| formula | symmetry | functional | net magnetic moment μ [μB/atom] |
|---|---|---|---|
| trigonal HfSeS | P3m1 | r2SCAN+D4 | 0.0 |
| monoclinic NbVO5 | Cc | DFT-r2SCAN | 0.0 |
| tetragonal Li5Al3Si2P2 | P4_2/nmc | DFT-HSE06 | 0.0 |
| hexagonal LiZrIr2 | P6_3/mmc | DFT-r2SCAN | 0.0 |
| orthorhombic Ba3ZrO5 | Immm | DFT-r2SCAN | 0.0 |
| hexagonal SrPt3Be2 | P6/mmm | DFT-r2SCAN | 0.0 |
| cubic thorium dioxide | - | DFT-HSE06 | 0.0 |
| double perovskite Ba2MgMoO6 | - | DFT-r2SCAN | 0.0 |
| double perovskite K2NaAlH6 | - | r2SCAN+rVV10 | 0.0 |
| cubic ScVPt | F-43m | DFT-PBE | 0.0 |
| Zn(OH)I | Cc | r2SCAN+rVV10 | 0.0 |
| Sb2(AsO4)(PO4) | P21/m | DFT-r2SCAN | 0.0 |
| trigonal TlOH (thallium(I) hydroxide) | P-3m1 | vdW-DF-cx | 0.0 |
| Ra2IBrF2 | P4/nmm | DFT-r2SCAN | 0.0 |
| orthorhombic Sb2SiO5 | Cmc2_1 | DFT-r2SCAN | 0.0 |
| PbNi(CN)4 | P2/c | r2SCAN+rVV10 | 0.0 |
| monoclinic K3Nb2AsSe11 | Cc | r2SCAN+rVV10 | 0.0 |
| 2H β-gallium selenide | - | vdW-DF-cx | 0.0 |
| tetragonal Pd4Cu3In | I4/mmm | DFT-r2SCAN | 0.0 |
| enargite Cu3AsS4 | - | DFT-r2SCAN | 0.0 |
| orthorhombic ZrGeTe4 | Cmc2_1 | HSE06+D3 | 0.0 |
| rhombohedral ordered Ba0.5Ca0.5ZrO3 | R3 | DFT (LDA) | 0.0 |
| tetragonal Y2Sc2Pb2C | I4/mmm | DFT-r2SCAN | 0.0 |
| MoZn3 | Pm-3m | DFT-r2SCAN | 0.0 |